Simulation summary

| Formula | Space group | Method | Average nearest-neighbor distance at the 4-coordinate Zn site [Å] |
|---|---|---|---|
| Hg3S4Se2Zn3 | Cm | HSE06 | 2.425 |
| Cd3S4SeZn2 | Cm | r2SCAN | 2.395 |